First-principles data

## polar orthorhombic (Pca21) Hf0.5Zr0.5O2 with Al on 6.25% of the cation sites and compensating vacancies on 1.56% of the O sites, stress-free, one quasi-random Hf15Zr15Al2O63 cell, uniform polarization reversal through the tetragonal structure
r2SCAN+rVV10 results
remark: the tetragonal structure is distorted
volume per cation site (at the transition state): 33.45 Å³
calculated band gap (at the transition state): 4.05 eV

## wurtzite-type AlN with magnesium substituted on 16.7% and zirconium on 16.7% of the cation sites, (0001) film at +3% biaxial strain, one quasi-random Al32Mg8Zr8N48 cell
r2SCAN+rVV10 results
volume per cation site: 23.47 Å³
c/a ratio: 1.454
mean internal parameter u: 0.4077
mean in-plane stress (positive if tensile): 8.2 GPa

## tetragonal polymorph of HfO2 (P42/nmc), clamped to the polar phase's (011) plane at +3% biaxial strain, in its own lowest orientation
r2SCAN+rVV10 results
remark: the tetragonal cell is distorted, and is tetragonal only on average
volume per cation site: 34.08 Å³
mean in-plane stress (positive if tensile): 5.6 GPa

## ZB GaN:Zn (Zn on 18.8% of cation sites, compensating V_N on 6.25% of N sites), stress-free, one quasi-random Ga39Zn9N45 cell
r2SCAN+rVV10 results
volume per cation site: 23.29 Å³

## wurtzite GaN with Zn on 4.17% of the cation sites and Sn on 4.17% of the cation sites, stress-free, one quasi-random Ga44Zn2Sn2N48 cell
r2SCAN+rVV10 results
volume per cation site: 22.94 Å³
c/a ratio: 1.628
mean internal parameter u: 0.3769

## GaN with dual cation substitution by Mg (8.33%) and Si (8.33%) in the layered-hexagonal (h-BN-type) phase, layers held planar, stress-free, one quasi-random Ga40Mg4Si4N48 cell
r2SCAN+rVV10 results
volume per cation site: 21.78 Å³
c/a ratio: 1.390

## Pca2₁ HfO2 with Ce on 6.25% of cation sites, the dopants filling neighbouring cation planes one after another along b, stress-free, Hf30Ce2O64 cell, lowest unconstrained path found for polarization reversal in 32 formula units
r2SCAN+rVV10 results
volume per cation site (at the transition state): 33.40 Å³
calculated band gap (at the transition state): 2.47 eV

## indium-doped wurtzite AlN (4.17% of cation sites), stress-free, one quasi-random Al46In2N48 cell, lowest unconstrained path found for polarization reversal in 48 formula units
r2SCAN+rVV10 results
volume per cation site (at the transition state): 21.54 Å³
c/a ratio (at the transition state): 1.622
calculated band gap (at the transition state): 3.98 eV

## scandium-doped wurtzite AlN (12.5% of cation sites), stress-free, one quasi-random Al42Sc6N48 cell
r2SCAN+rVV10 results
volume per cation site: 21.60 Å³
c/a ratio: 1.581
mean internal parameter u: 0.3854

## Ca-substituted polar orthorhombic HfO2 with Ca on 3.12% of cation sites and 1.56% of the O sites vacant to compensate it, (001) film at -3% biaxial strain, one quasi-random Hf31CaO63 cell
r2SCAN+rVV10 results
volume per cation site: 31.96 Å³
mean polar displacement of the anions from their fluorite sites: 0.296 Å
mean in-plane stress (positive if tensile): -15.6 GPa

## Pca2_1 ZrO2:Sn with 6.25% Sn on the cation sublattice and 3.12% uncompensated O vacancies on the O sublattice, stress-free, one quasi-random Zr30Sn2O62 cell, uniform polarization reversal with the polar and spacer layers swapping roles
r2SCAN+rVV10 results
volume per cation site (at the transition state): 34.28 Å³
calculated band gap (at the transition state): 2.76 eV

## HfO2 + 6.25 at.% Si (cation basis), orthorhombic Pbca, antipolar, clamped to the polar phase's (111) plane at -2% biaxial strain, in its own lowest orientation, one quasi-random Hf30Si2O64 cell
r2SCAN+rVV10 results
volume per cation site: 31.92 Å³
mean in-plane stress (positive if tensile): -5.8 GPa

## AlN with dual cation substitution by Zn (16.7%) and Zr (16.7%) in the layered-hexagonal (h-BN-type) phase, layers held planar, stress-free, one quasi-random Al32Zn8Zr8N48 cell
r2SCAN+rVV10 results
volume per cation site: 21.69 Å³
c/a ratio: 1.288

## Gd,Ti-codoped polar orthorhombic (Pca2_1) ZrO2 with Gd on 6.25% and Ti on 3.12% of the cation sites and compensating vacancies on 1.56% of the O sites, stress-free, one quasi-random Zr29Gd2TiO63 cell, uniform polarization reversal through the tetragonal structure
r2SCAN+rVV10 results
remark: 4f levels left out
volume per cation site (at the transition state): 34.19 Å³
calculated band gap (at the transition state): 3.23 eV

## Bi-substituted polar orthorhombic HfO2 with Bi on 12.5% of cation sites and 3.12% of the O sites vacant to compensate it, stress-free, one quasi-random Hf28Bi4O62 cell, uniform polarization reversal with oxygen crossing the cation planes, through Pbcm
r2SCAN+rVV10 results
volume per cation site (at the transition state): 33.38 Å³
calculated band gap (at the transition state): 2.86 eV

## Mn-substituted polar orthorhombic HfO2 with Mn on 3.12% of cation sites and 1.56% of the O sites vacant to compensate it, stress-free, one quasi-random Hf31MnO63 cell, lowest unconstrained path found for polarization reversal in 32 formula units
r2SCAN+rVV10 results
volume per cation site (at the transition state): 32.88 Å³
calculated band gap (at the transition state): 2.24 eV

## layered hexagonal (held flat) GaN with Dy on 25% of the cation sites, stress-free, one quasi-random Ga36Dy12N48 cell
r2SCAN+rVV10 results
volume per cation site: 25.05 Å³
c/a ratio: 1.376

## polar orthorhombic HfO2 (space group 29) with a cation-site Ti fraction of 6.25%, (111) film at -3% biaxial strain, one quasi-random Hf30Ti2O64 cell, uniform polarization reversal through the tetragonal structure
r2SCAN+rVV10 results
volume per cation site (at the transition state): 32.68 Å³
calculated band gap (at the transition state): 3.34 eV

## Hf0.5Zr0.5O2 + 6.25 at.% Si (cation basis), orthorhombic Pbca, antipolar, clamped to the polar phase's (111) plane at -1% biaxial strain, in its own lowest orientation, one quasi-random Hf15Zr15Si2O64 cell
r2SCAN+rVV10 results
volume per cation site: 32.72 Å³
mean in-plane stress (positive if tensile): -1.4 GPa

## Mg-substituted polar orthorhombic HfO2 with Mg on 3.12% of cation sites and 1.56% of the O sites vacant to compensate it, (111) film at -2% biaxial strain, one quasi-random Hf31MgO63 cell
r2SCAN+rVV10 results
volume per cation site: 32.39 Å³
mean polar displacement of the anions from their fluorite sites: 0.285 Å
mean in-plane stress (positive if tensile): -8.1 GPa

## t-phase HfO2 (space group P42/nmc) with 6.25 cation% Ti, stress-free, one quasi-random Hf30Ti2O64 cell
r2SCAN+rVV10 results
volume per cation site: 33.00 Å³

## Zr-doped polar orthorhombic (Pca2_1) HfO2 with Zr on 75% of cation sites, the dopants filling adjacent cation planes normal to the polar phase's c axis in turn, stress-free, Zr24Hf8O64 cell, uniform polarization reversal with oxygen crossing the cation planes, through Pbcm
r2SCAN+rVV10 results
volume per cation site (at the transition state): 32.82 Å³
calculated band gap (at the transition state): 4.58 eV

## yttrium-doped wurtzite GaN (8.33% of cation sites), (0001) film at -3% biaxial strain, one quasi-random Ga44Y4N48 cell
r2SCAN+rVV10 results
volume per cation site: 22.61 Å³
c/a ratio: 1.696
mean internal parameter u: 0.3699
mean in-plane stress (positive if tensile): -12.6 GPa

## polar orthorhombic (Pca21) HfO2 with Al on 6.25% of the cation sites and compensating vacancies on 1.56% of the O sites, (111) film at +2% biaxial strain, one quasi-random Hf30Al2O63 cell, uniform polarization reversal with oxygen crossing the cation planes, through Pbcm
r2SCAN+rVV10 results
volume per cation site (at the transition state): 33.22 Å³
calculated band gap (at the transition state): 4.05 eV